| Compound | Space group | Case | Method | Remark | Surface energy per unit area [J m-2] |
|---|---|---|---|---|---|
| GaRu3Ti2 | No. 164 | (10-10) slab, film 7.4 angstroms in thickness | HSE06 hybrid DFT | doubtful: it includes the strain energy of another functional's geometry | 2.89 |
| CuMg2Ca2 | No. 166 | (11-20) slab, film 7.8 angstroms in thickness | HISS | doubtful: it includes the strain energy of another functional's geometry | 0.66 |